First-principles data

[r2SCAN+SOC] L12 TiPt3 (Pm-3m), Si substituting for Pt, 1 in 24: substitution energy E_sub = 1.68 eV
[hybrid DFT (HSE06)] triclinic In4Ga2P3Sb3 (P1), substitutional Ge on the In site (site 2 of 2), 1 in every 8 substituted (remark: doubtful: it includes the strain energy of another functional's geometry): substitution energy E_sub = 1.38 eV
[WC] SrCaGe (P31m), Ta substituting for Sr, 1 in 9 (remark: doubtful: it includes the strain energy of another functional's geometry): substitution energy E_sub = 3.60 eV
[DFT (r2SCAN)] rhombohedral Hf6O (R-3), substitutional Zr on the Hf site, 1 in every 24 substituted: substitution energy E_sub = -0.01 eV
[DFT (r2SCAN)] chalcopyrite CdSiP2, substitutional Cu on the Si site, 1 in every 10 substituted (remark: doubtful): substitution energy E_sub = 2.51 eV
[DFT-PBEsol] hexagonal ZnTe (P63mc), substitutional Bi on the Zn site, 1 in every 18 substituted: substitution energy E_sub = 2.36 eV
[N12] hexagonal YSi2 (P6/mmm), substitutional Sn on the Si site, 1 in every 16 substituted (remark: doubtful): substitution energy E_sub = 1.36 eV
[optPBE-vdW] orthorhombic Ga4NAs3 (Amm2), substitutional Si on the Ga site (next to 2 N), 1 in every 16 substituted (remark: doubtful: it includes the strain energy of another functional's geometry): substitution energy E_sub = -0.26 eV
[SOGGA11] hexagonal Cu5In (P-62m), substitutional Sn on the In site, 1 in every 6 substituted (remark: doubtful: it includes the strain energy of another functional's geometry): substitution energy E_sub = -0.20 eV
[DFT-PBEsol] Y4ScSe4 (I4/m), Zr substituting for Y, 1 in 16: substitution energy E_sub = 1.26 eV
[DFT (LDA)] B1 ZrN, substitutional Sb on the Zr site, 1 in every 16 substituted (remark: doubtful: it includes the strain energy of another functional's geometry): substitution energy E_sub = 6.95 eV
[DFT (r2SCAN)] trigonal Pd6SiSb2 (P31m), substitutional As on the Sb site, 1 in every 12 substituted: substitution energy E_sub = 0.14 eV
[DFT-PBEsol] L12 Pt3Ag, substitutional Er on the Ag site, 1 in every 8 substituted (remark: doubtful): substitution energy E_sub = -3.43 eV
[r2SCAN+rVV10] orthorhombic MnFeGe (Pmmn), substitutional Al on the Fe site, 1 in every 8 substituted (remark: doubtful: it includes the strain energy of another functional's geometry): substitution energy E_sub = 0.66 eV
[hybrid DFT (HSE06)] cubic MgTaRuIr (F-43m), substitutional Al on the Mg site, 1 in every 8 substituted (remark: doubtful: it includes the strain energy of another functional's geometry): substitution energy E_sub = -0.55 eV
[DFT (r2SCAN)] tetragonal ScOF (P41212), substitutional Se on the O site, 1 in every 16 substituted: substitution energy E_sub = 5.12 eV